Computed values

compound; symmetry; system; theory; remark; result
monoclinic AuAsTe(010) slab; Cm, No. 8; 8.0 Å thick layer; LDA; -; N(E) within ~0.2 eV of EF 0.359 states/eV per atom
4Hb-tantalum disulphide; -; niobium on the tantalum site (NbTa) (site 1 of 2), 1 of 12 replaced; rVV10; -; N(E) within ~0.4 eV of EF 0.552 states/eV per atom
monoclinic SbAsO3; P2_1/c, No. 14; freestanding sheet, 1-layer; HISS; -; E_vac − E_VBM 7.04 eV
monoclinic vanadium nickel telluride VNi2Te3; P2_1/m, No. 11; freestanding sheet, 1-layer; rVV10; -; ΔHf -0.14 eV/atom
NbNi4; Imma; (001) surface, 12.2 Å film; BEEF-vdW; -; N(E) within ~0.2 eV of EF 0.762 states/eV per atom
monoclinic strontium tin telluride SrSn2Te3(010) slab; C2/m, No. 12; 13.7 Å thick layer; r2SCAN+SOC; -; electron affinity (EA) 4.77 eV
La2Pd2SiAs; P-6m2; (11-20) surface, 6.4 Å film; r2SCAN; -; work function 3.45 eV
hexagonal CaRbCO3F(11-20) slab; P-6m2, No. 187; 10.2 Å thick layer; HSE06; -; surface energy 0.39 J m-2
orthorhombic Au2Cs4AsSb; Amm2, No. 38; neutral arsenic antisite on the antimony site (AsSb), simulation box of 32 atoms; r2SCAN0; -; "theoretical largest eigenvalue gap in the neighborhood of the Fermi level 2.359 eV; theoretical energy of the lowest unoccupied state relative to the highest occupied state 2.359 eV"
rhombohedral K5AuBi2 intermetallic; R-3m, No. 166; neutral gold antisite on the bismuth site (AuBi), vs. pure elements, 32 atoms/cell; LDA; doubtful: it includes the strain energy of another functional's geometry; energy of formation 2.19 eV
tetragonal CoAu2Zn5 intermetallic; I4/mmm, No. 139; -; PBEsol; -; "N(E) within ~0.2 eV of EF 0.370 states/eV per atom; Hill-averaged shear modulus GH 41.55 GPa; isotropic Young's modulus in the Voigt–Reuss–Hill (VRH) scheme 113.4 GPa; C11 191.4 GPa; C12 106.3 GPa; C13 127.6 GPa"
trigonal silver hafnium chloride Ag2HfCl6; P-31m, No. 162; freestanding sheet, 3L; r2SCAN+rVV10; -; energy of cleavage 0.20 J m-2